DFT results

compound & method & remark & result \\
\hline
S-Te-Se-Ge glass (29 at.% Te, 16 at.% Se and 15 at.% Ge, balance S) & r2SCAN+rVV10 & a learned potential made the glass & harmonic heat capacity (100 K) 0.218 J/(g K); harmonic heat capacity (150 K) 0.263 J/(g K); harmonic heat capacity (200 K) 0.289 J/(g K); harmonic heat capacity (250 K) 0.305 J/(g K); harmonic heat capacity (300 K) 0.314 J/(g K); harmonic heat capacity (400 K) 0.325 J/(g K) \\
MgSiON glass (20.4 at.% Mg, 20.4 at.% Si, 55 at.% O and 4.1 at.% N) & DFT-r2SCAN & a learned potential made the glass & formation energy -2.783 eV/atom \\
SiC glass (atomic ratio Si:C = 59:41, density 2.500 g/cm³) & r2SCAN+rVV10 & a learned potential made the glass; this method failed its lab check; its conductivities tend to be low & Allen-Feldman thermal conductivity (100 K) 0.447 W/(m K); Allen-Feldman thermal conductivity (150 K) 0.679 W/(m K); Allen-Feldman thermal conductivity (200 K) 0.832 W/(m K); Allen-Feldman thermal conductivity (250 K) 0.933 W/(m K); Allen-Feldman thermal conductivity (400 K) 1.08 W/(m K); Allen-Feldman thermal conductivity (500 K) 1.12 W/(m K) \\
Se-As-Sn glass (25 at.% As and 7 at.% Sn, balance Se) & r2SCAN+rVV10 & a learned potential made the glass & density 4.51 g/cm³ \\